Simulation summary

MnNi12Zn3 in #123
functional: r2SCAN
compression modulus: 189 GPa

CsBSe3 in P21/c
functional: r2SCAN+rVV10
electron band mass: 2.70 m_e

Ca5MgZn6 in #71
functional: r2SCAN
avg. Bader charge (Ca): 1.28 e
avg. Bader charge (Mg): 1.43 e
avg. Bader charge (Zn): -1.31 e

C15H16O2S2 in #2
functional: r2SCAN+rVV10
2p-projected electron count per C site in the occupied bands: 2.8
occupied C 2p band center relative to the valence band maximum: -5.32 eV
1s-projected electron count per H site in the occupied bands: 0.7
occupied H 1s band center relative to the valence band maximum: -5.59 eV
2p-projected electron count per O site in the occupied bands: 4.2
occupied O 2p band center relative to the valence band maximum: -6.03 eV

BaGa12Pt6 in #166
functional: r2SCAN
mean atoms-in-molecules (AIM) basin volume for Ba: 25.9 Å3
mean atoms-in-molecules (AIM) basin volume for Pt: 22.1 Å3
mean atoms-in-molecules (AIM) basin volume for Ga: 14.5 Å3

CsRbTcO4 in P21/m
functional: r2SCAN
2p-projected electron count per O site in the occupied bands: 4.9
occupied O 2p band center relative to the valence band maximum: -4.70 eV

BaCu3 in #59
functional: r2SCAN
closest Cu–Cu contact distance: 2.46 Å
minimum Ba–Cu interatomic distance: 3.07 Å

AgS4Tl2U in #10
functional: r2SCAN+rVV10
ΔEf: -0.89 eV/atom

Lu2PbSe4 in #62
functional: r2SCAN+rVV10
avg. Bader charge (Pb): 1.05 e
avg. Bader charge (Lu): 1.92 e
avg. Bader charge (Se): -1.22 e

O3RuSr in #167
functional: r2SCAN
L* value: 48
CIELAB red-green coordinate a*: 8
CIELAB b*: -11
CIELAB chroma: 13

CrNbPt6 in #123
functional: r2SCAN
local magnetic moment on Nb: 0.10 μB
local magnetic moment on Cr: 3.45 μB

RhSbY2 in #38
functional: r2SCAN
absorptive part of the interband relative permittivity at 0.5 eV: 34
absorptive part of the interband relative permittivity at 0.75 eV: 41
absorptive part of the interband relative permittivity at 1 eV: 34
absorptive part of the interband relative permittivity at 1.25 eV: 19
absorptive part of the interband relative permittivity at 1.5 eV: 18
absorptive part of the interband relative permittivity at 2 eV: 16

AgLi3Pu2S6 in #12
functional: r2SCAN
silver electric field gradient (Vzz): 1.48 ×10²¹ V/m²
EFG asymmetry (Ag): 0.52

Cr4CuRhSe8 in #216
functional: r2SCAN
4p-projected electron count per Se site in the occupied bands: 4.6
centroid of the occupied Se 4p PDOS (EF = 0): -3.46 eV

K3PuS6U2 in #12
functional: r2SCAN+rVV10
atomic volume: 26.9 Å3/atom

AuSc2Zn3 in #69
functional: r2SCAN
closest Zn–Zn contact distance: 2.47 Å
minimum Au–Zn interatomic distance: 2.58 Å
minimum Sc–Zn interatomic distance: 2.94 Å
minimum Sc–Au interatomic distance: 2.97 Å

BaP2Rh3 in #12
functional: r2SCAN
width of the hyperbolic frequency range: 0.00 eV
mean interband ε″ (800–2500 nm): 32

Ga4Ir3Ni in #139
functional: r2SCAN
nickel electric field gradient (Vzz): -0.96 ×10²¹ V/m²
EFG asymmetry (Ni): 0.00
magnitude of the Ni quadrupole coupling constant: 3.76 MHz
highest Ni NQR frequency: 1.88 MHz
gallium electric field gradient (Vzz): -2.43 ×10²¹ V/m²
EFG asymmetry (Ga): 0.81

Cu3LiMnS4 in #215
functional: r2SCAN
plasma frequency: 1.76 eV
RMS Fermi velocity: 2.16 ×10⁵ m/s
interconnect figure of merit ρλ: 37.8 ×10⁻¹⁶ Ω m²
charge-current spin polarization Pj: 100 %

Fr3Ni2O4 in #11
functional: r2SCAN+U
magnetisation μ0M: 0.062 T

CoIrMnSi in #216
functional: r2SCAN
atomic volume: 12.4 Å3/atom

Cr2Si2Th in #139
functional: r2SCAN
density of states at the Fermi energy: 0.33 per eV per atom

CuV2O6 in C2/c
functional: r2SCAN
stiffness matrix element C46: -10.2 GPa

Ba2Cu3O7Y in #47
functional: r2SCAN
Weiss temperature θW: -147 K
observed: Curie-Weiss temperature -38.7 K (Curie-Weiss fit with temperature-independent term, above Tc, magnetic susceptibility fit)